{"compound": "two-layer pseudowollastonite (calcium metasilicate)", "system": "substitutional silver impurity at the calcium site (Ag_Ca) (site 2 of 2), 1 out of 6", "method": "r2SCAN+rVV10", "net spin magnetic moment per cell [Bohr magnetons]": 1, "maximum atom-resolved spin moment [Bohr magnetons]": 0.517}
{"compound": "wolframite-type scandium niobate", "system": "substitutional iridium impurity at the niobium site (Ir_Nb), 1 out of 4", "method": "GGA-PBEsol", "net spin magnetic moment per cell [Bohr magnetons]": 2, "maximum atom-resolved spin moment [Bohr magnetons]": 0.866}
{"compound": "InAl₃As₄", "space_group": "P3m1", "system": "neutral aluminum-site vacancy (V_Al) (site 3 of 3), supercell size: 32 atoms", "method": "HSE", "remark": "doubtful", "net spin magnetic moment per cell [Bohr magnetons]": 0.500, "maximum atom-resolved spin moment [Bohr magnetons]": 0.063}
{"compound": "In₃Al₃P₄Sb₂", "space_group": "P1", "system": "neutral antimony interstitial (Sbᵢ), supercell size: 48 atoms", "method": "mTASK", "net spin magnetic moment per cell [Bohr magnetons]": 1, "maximum atom-resolved spin moment [Bohr magnetons]": 0.229}
{"compound": "Hf2Zr2S5Se3", "space_group": "P3m1", "system": "P substituting for S (site 5 of 5), 1 in 15", "method": "r2SCAN+D3(BJ)-ATM", "remark": "doubtful: the cell isn't fully relaxed", "net spin magnetic moment per cell [Bohr magnetons]": 1, "maximum atom-resolved spin moment [Bohr magnetons]": 0.335}
{"compound": "GeBi₂Se₄", "space_group": "R3̄m", "system": "substitutional titanium impurity at the bismuth site (Ti_Bi), 1 out of 8", "method": "HLE17", "net spin magnetic moment per cell [Bohr magnetons]": 1, "maximum atom-resolved spin moment [Bohr magnetons]": 1.063}
{"compound": "HgZnC₄N₄Se₄", "space_group": "I4̄", "system": "substitutional boron impurity at the carbon site (B_C), 1 out of 8", "method": "r2SCAN+rVV10", "net spin magnetic moment per cell [Bohr magnetons]": 1, "maximum atom-resolved spin moment [Bohr magnetons]": 0.250}
{"compound": "kyanite (Al₂SiO₅)", "system": "substitutional manganese impurity at the aluminum site (Mn_Al) (site 4 of 4), 1 out of 8", "method": "r2SCAN+rVV10", "net spin magnetic moment per cell [Bohr magnetons]": 4, "maximum atom-resolved spin moment [Bohr magnetons]": 3.436}
{"compound": "zirconium trisulfide (ZrS₃)", "space_group": "P2₁/m", "system": "substitutional copper impurity at the sulfur site (Cu_S) (site 1 of 3), 1 out of 24", "method": "r2SCAN+D3(BJ)", "remark": "doubtful", "net spin magnetic moment per cell [Bohr magnetons]": 0.333, "maximum atom-resolved spin moment [Bohr magnetons]": 0.032}
{"compound": "manganese selenide (MnSe)", "space_group": "I4̄m2", "system": "substitutional copper impurity at the manganese site (Cu_Mn), 1 out of 16", "method": "r2SCAN+rVV10", "net spin magnetic moment per cell [Bohr magnetons]": 4, "maximum atom-resolved spin moment [Bohr magnetons]": 4.360}
{"compound": "HfV₂MoO₁₀", "space_group": "Pmn2₁", "system": "substitutional tin impurity at the vanadium site (Sn_V) (site 2 of 2), 1 out of 4", "method": "TASK", "net spin magnetic moment per cell [Bohr magnetons]": 1, "maximum atom-resolved spin moment [Bohr magnetons]": 0.560}
{"compound": "MgAg₂TiSe₄", "space_group": "I4̄", "system": "neutral titanium on the magnesium site (Ti_Mg), supercell size: 32 atoms", "method": "TASK", "net spin magnetic moment per cell [Bohr magnetons]": 2, "maximum atom-resolved spin moment [Bohr magnetons]": 1.505}
{"compound": "MnNi₃Zn₂", "space_group": "P3̄m1", "system": "substitutional aluminum impurity at the nickel site (Al_Ni) (next to 1 Mn and 7 Zn), 1 out of 18", "method": "GGA-PBEsol", "remark": "doubtful", "net spin magnetic moment per cell [Bohr magnetons]": 25.15}
{"compound": "MnAlF₅", "space_group": "Cmcm", "system": "substitutional gallium impurity at the aluminum site (Ga_Al), 1 out of 6", "method": "r2SCAN+rVV10", "net spin magnetic moment per cell [Bohr magnetons]": 30, "maximum atom-resolved spin moment [Bohr magnetons]": 4.361}
{"compound": "4H-lead iodide", "system": "substitutional bismuth impurity at the lead site (Bi_Pb), 25% Bi doping", "method": "DFT-LDA", "remark": "doubtful", "net spin magnetic moment per cell [Bohr magnetons]": 0.112, "maximum atom-resolved spin moment [Bohr magnetons]": 0.067}
{"compound": "InAl5As6", "space_group": "R3", "system": "neutral As vacancy (site 4 of 4), 24-atom cell", "method": "GGA-PBEsol", "remark": "doubtful", "net spin magnetic moment per cell [Bohr magnetons]": 0.277, "maximum atom-resolved spin moment [Bohr magnetons]": 0.016}
{"compound": "NbNiSi₂", "space_group": "P4/nmm", "system": "neutral silicon on the niobium site (Si_Nb), supercell size: 32 atoms", "method": "r²SCAN", "remark": "doubtful", "net spin magnetic moment per cell [Bohr magnetons]": 3.876}
{"compound": "In₂SnMoO₈", "space_group": "Cmmm", "system": "neutral tin on the indium site (Sn_In), supercell size: 24 atoms", "method": "r2SCAN+rVV10", "remark": "doubtful: a missing or small moment may come from starting with too little spin, or none", "net spin magnetic moment per cell [Bohr magnetons]": 0.000, "maximum atom-resolved spin moment [Bohr magnetons]": 0.002}
{"compound": "Cd₂SPo", "space_group": "I4̄2d", "system": "substitutional bismuth impurity at the polonium site (Bi_Po), 1 out of 8", "method": "r2SCANh", "net spin magnetic moment per cell [Bohr magnetons]": 1, "maximum atom-resolved spin moment [Bohr magnetons]": 0.201}
{"compound": "Cs₂NaVI₆", "space_group": "P3̄m1", "system": "neutral interstitial argon (Arᵢ), supercell size: 30 atoms", "method": "HISS", "net spin magnetic moment per cell [Bohr magnetons]": 6, "maximum atom-resolved spin moment [Bohr magnetons]": 2.069}
{"compound": "Bi2FeAlO6", "space_group": "R-3", "system": "neutral Bi vacancy, 40-atom cell", "method": "r2SCAN+rVV10", "remark": "not the ground state", "net spin magnetic moment per cell [Bohr magnetons]": 17, "maximum atom-resolved spin moment [Bohr magnetons]": 3.857}
{"compound": "LiH₃N₃C₃O₃Cl", "space_group": "R3m", "system": "substitutional selenium impurity at the chlorine site (Se_Cl), 1 out of 4", "method": "r2SCAN+D3(BJ)", "remark": "doubtful: it relaxed to a cell whose proportions differ from the given one's by over 8%", "net spin magnetic moment per cell [Bohr magnetons]": 1, "maximum atom-resolved spin moment [Bohr magnetons]": 0.429}
{"compound": "lithium manganese(III) oxide (LiMnO₂)", "space_group": "Fddd", "system": "neutral oxygen-site vacancy (V_O), supercell size: 32 atoms", "method": "SOGGA", "net spin magnetic moment per cell [Bohr magnetons]": 0.000, "maximum atom-resolved spin moment [Bohr magnetons]": 3.924}
{"compound": "SrCa₃Sn₄O₁₂", "space_group": "Pm", "system": "substitutional aluminum impurity at the tin site (Al_Sn) (site 2 of 2), 1 out of 8", "method": "GGA-PBEsol", "net spin magnetic moment per cell [Bohr magnetons]": 1, "maximum atom-resolved spin moment [Bohr magnetons]": 0.205}